KZnSnTe3 (space group P21/m)
functional: r2SCAN+rVV10
states at the Fermi level per eV per atom of its element (Zn 3d): 0.003
states at the Fermi level per eV per atom of its element (Sn 5s): 0.43
states at the Fermi level per eV per atom of its element (Sn 5p): 0.051
states at the Fermi level per eV per atom of its element (Te 5s): 0.005
states at the Fermi level per eV per atom of its element (Te 5p): 0.39

orthorhombic MnCoB2 (space group Amm2)
functional: r²SCAN
states at the Fermi level per eV per atom of its element (Mn 3d): 0.53
states at the Fermi level per eV per atom of its element (Co 3d): 0.72
states at the Fermi level per eV per atom of its element (B 2p): 0.14

rhombohedral Ba2RhCu (space group R3m)
functional: r2SCAN+rVV10
states at the Fermi level per eV per atom of its element (Ba 5d): 0.26
states at the Fermi level per eV per atom of its element (Rh 4d): 0.30
states at the Fermi level per eV per atom of its element (Cu 3d): 0.13

cubic HfCu2Ag (space group Fm-3m)
functional: r²SCAN
states at the Fermi level per eV per atom of its element (Hf 5d): 1.39
states at the Fermi level per eV per atom of its element (Cu 3d): 0.14
states at the Fermi level per eV per atom of its element (Ag 4d): 0.067

monoclinic Ti5VC5 (space group C2/m)
functional: r²SCAN
states at the Fermi level per eV per atom of its element (Ti 3d): 0.57
states at the Fermi level per eV per atom of its element (V 3d): 0.49
states at the Fermi level per eV per atom of its element (C 2p): 0.11

tetragonal BaPdAs (space group I41md)
functional: r2SCAN+rVV10
states at the Fermi level per eV per atom of its element (Ba 5d): 0.28
states at the Fermi level per eV per atom of its element (Pd 4d): 0.43
states at the Fermi level per eV per atom of its element (As 4s): 0.013
states at the Fermi level per eV per atom of its element (As 4p): 0.79

orthorhombic Ba3Ni4As4 (space group Pmmm)
functional: r²SCAN
states at the Fermi level per eV per atom of its element (Ba 5d): 0.22
states at the Fermi level per eV per atom of its element (Ni 3d): 0.68
states at the Fermi level per eV per atom of its element (As 4s): 0.017
states at the Fermi level per eV per atom of its element (As 4p): 0.36

tetragonal SrTcMnP2 (space group I-4m2)
functional: r²SCAN
states at the Fermi level per eV per atom of its element (Sr 4d): 0.24
states at the Fermi level per eV per atom of its element (Tc 4d): 0.66
states at the Fermi level per eV per atom of its element (Mn 3d): 0.38
states at the Fermi level per eV per atom of its element (P 3p): 0.15